crystal, space group, theory, remark, E_form [eV per atom]
Hg2Pb3S4Se, I-4m2, HSE06, -, -0.27
tetragonal Cs₂NiBr₅, #123, r2SCAN+rVV10, -, -1.48
monoclinic Mg₂Sn₂HgTe₅, #8, PBEsol, -, -0.44
monoclinic LiSeAsS, #8, PET-OMat-S (machine-learned potential), -, -0.60
trigonal GeSnS₂Te₂, #164, rev-vdW-DF2, -, -0.11
rhombohedral ordered Na₀.₈Cs₀.₂H, #166, PET-MAD-S 1.6 (machine-learned potential), -, -0.20
VMo3S7Te, P3m1, r2SCAN+D3(BJ), -, -0.94
triclinic Au₂Mo₂O₇, #2, PBEsol, -, -1.33
orthorhombic ordered HgS₀.₂₅Se₀.₇₅, #38, PBEsol, -, -0.19
monoclinic ordered Sn₀.₅Ge₀.₅C₂, #8, MS1, doubtful: it includes the strain energy of another functional's geometry, 0.81
Zn2LaBiO6, R-3, r2SCAN, -, -1.94
triclinic ScBiSe₃, #2, PBEsol, -, -1.00